DFT-HSE06 gives the Al-Al pair (Al$_{\mathrm{Zn}}$–Al$_{\mathrm{Zn}}$) in zinc blende ZnTe a binding energy E$_{b}$ for (Al$_{\mathrm{Zn}}$–Al$_{\mathrm{Zn}}$)$^{••}$ formed from Al$_{\mathrm{Zn}}^{•}$ + Al$_{\mathrm{Zn}}^{•}$ (energy cost of separating the pair) of -0.34 eV and a binding energy E$_{b}$ for (Al$_{\mathrm{Zn}}$–Al$_{\mathrm{Zn}}$)$^{×}$ formed from Al$_{\mathrm{Zn}}^{•}$ + Al$_{\mathrm{Zn}}^{•}$ + 2 e⁻ (energy cost of separating the pair) of 0.66 eV.
DFT-HSE06 predicts that the N-C pair (N$_{\mathrm{i}}$–C$_{\mathrm{Si}}$) in 4H-SiC (space group P6$_{3}$mc) (remark: C_Si–N_i(+2) can rearrange into a lower defect; the host may rearrange around C_Si–N_i(+2); C_Si–N_i can rearrange into a lower defect; N_i can rearrange into a lower defect) has a binding energy E$_{b}$ for (C$_{\mathrm{Si}}$–N$_{\mathrm{i}}$)$^{••}$ formed from C$_{\mathrm{Si}}^{×}$ + N$_{\mathrm{i}}^{••}$ (energy cost of separating the pair) of 3.24 eV.